GaMe3 adsorbed on α-cristobalite SiO2(101) with 2.4 OSiMe3 and 2.4 OH per nm², 0.61 intact molecules per nm² by rev-vdW-DF2//r2SCAN+rVV10 (remark: not checked against measurements; distant slab atoms move, so it may depend on the cell's size; one of several forms of this termination) → adsorption energy E_ads (negative = exothermic) -0.46 eV
adsorbed SiH4 on the hydroxylated (-111) surface of monoclinic HfO2, with 2.3 terminal and 2.3 bridging OH groups per nm², 0.76 intact molecules per nm² by rev-vdW-DF2//r2SCAN+rVV10 (remark: not checked against measurements) → adsorption energy E_ads (negative = exothermic) -0.28 eV
disilazane adsorbed on hydroxylated α-Al2O3(0001), with 15.3 bridging OH per nm², 0.73 intact molecules per nm² by rev-vdW-DF2//r2SCAN+rVV10 (remark: not checked against measurements) → adsorption energy E_ads (negative = exothermic) -0.71 eV
Si2H6 on Si-terminated HfSi(210) (b < c < a setting) by optB88-vdW//rev-vdW-DF2 (remark: the same calculation in rev-vdW-DF2 missed its lab check) → E_ads (negative if bound) -1.61 eV, formation energy (reference species: SiH4(g), H2(g)) -1.48 eV
benzotriazole adsorbed on Si(111), with one H on each top Si atom, 0.87 intact molecules per nm² by rev-vdW-DF2//r2SCAN+rVV10 (remark: not checked against measurements) → adsorption energy E_ads (negative = exothermic) -0.43 eV
RuO4 adsorbed on Ru(10-15) precovered with 8.9 O per nm², 1.35 nm² cell by RPBE//rev-vdW-DF2 (remark: the same calculation in rev-vdW-DF2 missed its lab check on clean surfaces; the layer rearranges into a higher form than its reference, and a lower one may exist; the search may have missed a lower arrangement of the layer) → E_ads (negative if bound) -1.54 eV
Si3H8 on Si-terminated tetragonal MoSi2(112) with 12.1 preadsorbed O atoms per nm², 1.24 nm² of surface per periodic cell by r2SCAN+rVV10//rev-vdW-DF2 (remark: the same calculation in rev-vdW-DF2 missed its lab check on clean surfaces; the surface itself rearranges; the layer has a lower arrangement that the search missed; may include a further rebuilding of the surface) → E_ads (negative if bound) -0.76 eV
CH3CHNH/Rh(111) adsorption system by RPBE//rev-vdW-DF2 (remark: the same calculation in rev-vdW-DF2 missed its lab check) → E_ads (negative if bound) -0.51 eV, formation energy relative to CH4(g), NH3(g) and H2(g) 2.40 eV